Simulation summary

- diffusion of the pair of substitutional Si and a vacancy on Ni sites along the Σ5 (310)[001] symmetric tilt grain boundary in CsCl-type NiAl: DFT (PBEsol) (remark: not checked against measurements; a lower path may exist) Em along [001] 0.84 eV
- sapphire (aluminum oxide), Wᵢ center, net spin 1 μB at charge +1 and 0 μB at charge 0: HISS (remark: such values missed their lab check) relaxation energy in charge state +1, from the equilibrium geometry of charge state 0 1.15 eV, Huang–Rhys factor on the q = +1 potential energy surface, starting from the q = 0 structure 13, effective vibrational quantum ħΩ at charge +1 along the generalized coordinate Q between charge states +1 and 0 79 meV, relaxation energy in charge state 0, from the equilibrium geometry of charge state +1 1.13 eV, Huang–Rhys factor on the q = 0 potential energy surface, starting from the q = +1 structure 13, effective vibrational quantum ħΩ at charge 0 along the generalized coordinate Q between charge states +1 and 0 78 meV